Simulation summary

When Ag1 Ca1 Mg1 (P-62m, no. 189) is calculated with DFT (r2SCAN), the solar absorptance of a flat surface is 20 %, the plasmonic FOM (−Re ε/Im ε) at 350 nm is 1.26, the power reflection coefficient at 350 nm is 60 %, the luminous transmittance in daylight (10 nm film) is 46 % and the reflectance difference between polarizations at 350 nm is 11 points. We ran r2SCAN+rVV10 on Nb1 Tc3 Zr2 (P-3m1, no. 164) and found that its solar absorptance of a flat surface is 39 %, its plasmonic FOM (−Re ε/Im ε) at 633 nm is 0.00, its power reflection coefficient at 633 nm is 52 %, its luminous transmittance in daylight (10 nm film) is 15 %, its reflectance difference between polarizations at 633 nm is 2 points and its average interband ε2 from 800 to 2500 nm is 20.1. We ran r2SCAN+rVV10 on Mg2PtZn (Fm-3m) and found that its solar absorptance of a flat surface is 22 %. We ran DFT (r2SCAN) on Ga1 Mg1 Pt1 (Pnma, no. 62) and found that its solar absorptance of a flat surface is 29 %, its plasmonic FOM (−Re ε/Im ε) at 532 nm is 0.86, its power reflection coefficient at 532 nm is 63 % and its luminous transmittance in daylight (10 nm film) is 36 %. We ran DFT (r2SCAN) on ThSi2-type barium digermanide and found that its solar absorptance of a flat surface is 50 %, its plasmonic FOM (−Re ε/Im ε) at 800 nm is 0.16, its power reflection coefficient at 800 nm is 58 % and its luminous transmittance in daylight (10 nm film) is 45 %. We ran DFT (r2SCAN) on B1 Li1 Pt3 (P-62m, no. 189) and found that its solar absorptance of a flat surface is 38 %, its plasmonic FOM (−Re ε/Im ε) at 633 nm is 0.19, its power reflection coefficient at 633 nm is 56 %, its luminous transmittance in daylight (10 nm film) is 25 %, its reflectance difference between polarizations at 633 nm is 0 points and its ratio of the two largest principal plasma energies (smaller/larger) is 0.50. When YPtGe (Pnma) is calculated with DFT (r2SCAN), the solar absorptance of a flat surface is 50 %, the plasmonic FOM (−Re ε/Im ε) at 633 nm is 0.00, the power reflection coefficient at 633 nm is 43 %, the luminous transmittance in daylight (10 nm film) is 35 % and the reflectance difference between polarizations at 633 nm is 18 points. When C1 Re3 U1 (Pm-3m, no. 221) is calculated with DFT (r2SCAN), the solar absorptance of a flat surface is 39 %, the plasmonic FOM (−Re ε/Im ε) at 633 nm is 0.00, the power reflection coefficient at 633 nm is 60 %, the luminous transmittance in daylight (10 nm film) is 12 %, the reflectance difference between polarizations at 633 nm is 0 points and the ratio of the two largest principal plasma energies (smaller/larger) is 1. When CaMgAl (P-62m) is calculated with DFT (r2SCAN), the solar absorptance of a flat surface is 34 %, the plasmonic FOM (−Re ε/Im ε) at 532 nm is 0.70, the power reflection coefficient at 532 nm is 65 % and the luminous transmittance in daylight (10 nm film) is 24 %. We ran DFT (r2SCAN) on titanium tin carbide MAX phase and found that its solar absorptance of a flat surface is 47 %, its plasmonic FOM (−Re ε/Im ε) at 532 nm is 0.00, its power reflection coefficient at 532 nm is 49 %, its luminous transmittance in daylight (10 nm film) is 25 % and its reflectance difference between polarizations at 532 nm is 15 points. When TiVSiC (P-3m1) is calculated with DFT (r2SCAN), the solar absorptance of a flat surface is 46 %, the plasmonic FOM (−Re ε/Im ε) at 633 nm is 0.00, the power reflection coefficient at 633 nm is 50 %, the luminous transmittance in daylight (10 nm film) is 27 % and the reflectance difference between polarizations at 633 nm is 7 points. We ran r2SCAN+rVV10 on β-tin-type indium(III) antimonide (I-4m2, no. 119) and found that its solar absorptance of a flat surface is 26 %, its plasmonic FOM (−Re ε/Im ε) at 1064 nm is 0.78, its power reflection coefficient at 1064 nm is 77 %, its luminous transmittance in daylight (10 nm film) is 12 % and its reflectance difference between polarizations at 1064 nm is 7 points. We ran DFT (r2SCAN) on Pd4PtZnSe (P4/mmm) and found that its solar absorptance of a flat surface is 34 %, its plasmonic FOM (−Re ε/Im ε) at 633 nm is 0.56, its power reflection coefficient at 633 nm is 67 %, its luminous transmittance in daylight (10 nm film) is 23 %, its reflectance difference between polarizations at 633 nm is 2 points and its average interband ε2 from 800 to 2500 nm is 62.7. We ran DFT (r2SCAN) on Hg5 Mg6 (Ibam, no. 72) and found that its solar absorptance of a flat surface is 16 %, its plasmonic FOM (−Re ε/Im ε) at 633 nm is 1.59, its power reflection coefficient at 633 nm is 83 %, its luminous transmittance in daylight (10 nm film) is 20 %, its reflectance difference between polarizations at 633 nm is 1 points and its ratio of the two largest principal plasma energies (smaller/larger) is 0.89. When Pd5InSe (P4/mmm) is calculated with DFT (r2SCAN), the solar absorptance of a flat surface is 39 %, the plasmonic FOM (−Re ε/Im ε) at 633 nm is 0.40, the power reflection coefficient at 633 nm is 63 %, the luminous transmittance in daylight (10 nm film) is 24 %, the reflectance difference between polarizations at 633 nm is 0 points and the average interband ε2 from 800 to 2500 nm is 38.9. We ran DFT (r2SCAN) on rock-salt titanium monocarbide (Fm-3m, no. 225) and found that its solar absorptance of a flat surface is 49 %, its plasmonic FOM (−Re ε/Im ε) at 633 nm is 0.00, its power reflection coefficient at 633 nm is 48 %, its reflectance difference between polarizations at 633 nm is 0 points, its ratio of the two largest principal plasma energies (smaller/larger) is 1 and its luminous transmittance in daylight (10 nm film) is 26 %.